Simulation summary

amorphous Ru45Si30N25, melt-quenched; PBEsol (remark: its elements have begun to separate, so it may depend on the cell's size; not fully relaxed; a learned potential made the glass); typical distance from N to the nearest N: 2.69 Å; typical distance from N to the nearest Si: 1.76 Å; typical distance from N to the nearest Ru: 2.04 Å; typical distance from Si to the nearest Si: 2.76 Å; typical distance from Si to the nearest Ru: 2.36 Å; typical distance from Ru to the nearest Ru: 2.64 Å